Calculated properties

| Crystal | Symmetry | System | Method | Result |
|---|---|---|---|---|
| PbSnTe2 | R3m, #160 | +1.2% axial strain in the [1-100] direction | LDA | strain energy Es 0.620 meV per atom; σ_uniaxial (tensile > 0) 0.516 GPa |
| NaCl-type GaN | - | -1% axial strain in the [001] direction | r2SCAN | strain energy Es 0.819 meV per atom; σ_uniaxial (tensile > 0) -2.693 GPa |
| NiSi2 | Fm-3m, #225 | +2% biaxial strain parallel to (001) | MACE-MPA-0 (machine-learned potential) | strain energy Es 6.021 meV per atom; average in-plane normal stress (+ tensile, − compressive) 3.535 GPa |
| Cu6SnWSe4S4 | Imm2, #44 | +0.8% biaxial strain parallel to (010) | r2SCAN | strain energy Es 0.821 meV per atom; average in-plane normal stress (+ tensile, − compressive) 0.779 GPa |